hexagonal Ni3Zn4 (P6_3/m, hexagonal) | r2SCAN | Fermi-level density of states: 0.48 per eV per atom
tetragonal La2Mo2O7 (I4_1/a, tetragonal) | r2SCAN+U | magnitude of the Mo quadrupole coupling constant: 5.26 MHz | highest ν_NQR(Mo): 1.44 MHz